When beta-CoSn3 is calculated with r2SCAN meta-GGA (remark: without LO-TO splitting), the highest optical phonon frequency at Γ is 207 cm⁻¹.
We ran r2SCAN meta-GGA on Pd2In in Pnma (remark: without LO-TO splitting) and found that its highest optical phonon frequency at Γ is 196 cm⁻¹.
When Cs2B12Br12 in R-3 is calculated with r2SCAN+rVV10 (remark: without LO-TO splitting), the highest optical phonon frequency at Γ is 986 cm⁻¹.
When KNaTe in Pnma is calculated with r2SCAN+rVV10 (remark: without LO-TO splitting), the highest optical phonon frequency at Γ is 180 cm⁻¹.
We ran r2SCAN+rVV10 on ordered Cs0.5Rb1.5Se in Pmc2_1 (remark: without LO-TO splitting) and found that its highest optical phonon frequency at Γ is 125 cm⁻¹.
We ran r2SCAN+U on Ga2VO4 in Imma (remark: without LO-TO splitting) and found that its highest optical phonon frequency at Γ is 687 cm⁻¹.
When BaNb2O3(AsO4)2 in R-3m is calculated with r2SCAN meta-GGA (remark: has imaginary modes; without LO-TO splitting), the highest optical phonon frequency at Γ is 1034 cm⁻¹.
We ran r2SCAN meta-GGA on CaInGaF6 in P312 (remark: without LO-TO splitting) and found that its highest optical phonon frequency at Γ is 506 cm⁻¹.
We ran r2SCAN+U on Ba3FeGe5O14 in C2 (remark: has imaginary modes; without LO-TO splitting) and found that its highest optical phonon frequency at Γ is 829 cm⁻¹.
We ran r2SCAN+rVV10 on Ag4Hg3Sn2Se9 in P1 (remark: without LO-TO splitting) and found that its highest optical phonon frequency at Γ is 235 cm⁻¹.
When lithium strontium phosphate (LiSrPO4) in P6_1 is calculated with r2SCAN meta-GGA (remark: without LO-TO splitting), the highest optical phonon frequency at Γ is 1113 cm⁻¹.
We ran r2SCAN meta-GGA on LiSb3O8 in P2_1/c (remark: without LO-TO splitting) and found that its highest optical phonon frequency at Γ is 827 cm⁻¹.
When Mg5Ni3O8 in R-3m is calculated with r2SCAN+U (remark: without LO-TO splitting), the highest optical phonon frequency at Γ is 579 cm⁻¹.
We ran r2SCAN meta-GGA on K2SrNb6Cl18 in R-3 (remark: without LO-TO splitting) and found that its highest optical phonon frequency at Γ is 365 cm⁻¹.
When Ag5In2Cl12 in C2/m is calculated with r2SCAN+rVV10 (remark: without LO-TO splitting), the highest optical phonon frequency at Γ is 287 cm⁻¹.
We ran r2SCAN meta-GGA on Ag3SbO4 in P4_122 (remark: has imaginary modes; without LO-TO splitting) and found that its highest optical phonon frequency at Γ is 632 cm⁻¹.